rev-vdW-DF2 predicts that an atomically thin sheet of rhombohedral GeIn₂Te₄ in R3m (2-layer) has a density of states within about 0.2 eV of the Fermi energy of 0.266 states/eV per atom.
SevenNet-l3i5 (machine-learned potential) gives Si-site Co (site 2 of 3) in tetragonal CSi₅ in I4̄m2 (1 of 45 replaced) a substitution energy E_sub of -0.80 eV.
GGA-PBEsol predicts that a sheet of AlGaSeS (remark: doubtful: it includes the strain energy of another functional's geometry) has a ΔE_mix vs. isostructural 2D Al₂SeS and 2D Ga₂SeS of -16.75 meV/atom.
GGA-PBEsol predicts that a (100)-oriented orthorhombic ordered Ta₀.₅Nb₀.₅As₀.₅P₀.₅ surface in Imm2 (8.4 Å thick film) has a density of states within about 0.2 eV of the Fermi energy of 0.616 states/eV per atom.
GGA-PBEsol gives a (001)-oriented rutile O₂V surface in P4₂/mnm (7.0 Å thick film) a workfunction of 4.71 eV. When O2V (P21/c) is measured, the work function is 4.81 eV.
GGA-PBEsol predicts that the (101̄1) face of heazlewoodite (Ni₃S₂) (12.0 Å thick film) has a density of states within about 0.2 eV of the Fermi energy of 0.495 states/eV per atom.
EAM (force field) predicts that monoclinic Fe₂Ni₃ in C2/m has a G_VRH of 80.18 GPa, an E_Hill of 208.8 GPa, a Poisson's ratio νH in the Hill approximation of 0.302, an aggregate compressional wave velocity VP of 5.602 km/s, a vt (polycrystal) of 2.984 km/s and a θD^el of 451.6 K.
LDA predicts that monoclinic ordered Zr₀.₅Ti₀.₅Cl₄ in P2 has a highest Gamma-point phonon wavenumber of the calculated cell of 460.5 cm^-1 and a formation energy referenced to the P2/c phases of TiCl₄ and ZrCl₄ of 1.401 meV/atom.
GGA-PBEsol predicts that Hf-site W in orthorhombic CHfN₃Zr₃ in Pmmm (1 of 4 replaced) has a substitution energy E_sub of 3.79 eV.
LDA gives an atomically thin sheet of trigonal SeTeW in P3̄m1 (3-layer) (remark: doubtful) an IP of 4.32 eV.
rVV10 predicts that Te-site P (site 2 of 4) in trigonal ordered W₀.₅Mo₀.₅Te₂ in P3̄m1 (x_P = 4.17%) has a cell length a of 3.591 angstrom, a unit-cell edge length c of 28.20 angstrom, a ⟨dNN⟩ (dopant site, 3-fold coordination) of 2.432 angstrom and a change in average atomic volume of -1.381 %.
Stillinger-Weber (force field) predicts that trigonal CdHg₅S₆ in P31m has a G_VRH of 26.72 GPa, an E_Hill of 70.78 GPa, a highest Gamma-point phonon wavenumber of the calculated cell of 355.9 cm^-1, a formation energy referenced to the P63mc phases of CdS and HgS of 0.019 meV/atom, a Poisson's ratio νH in the Hill approximation of 0.324 and an aggregate compressional wave velocity VP of 3.775 km/s.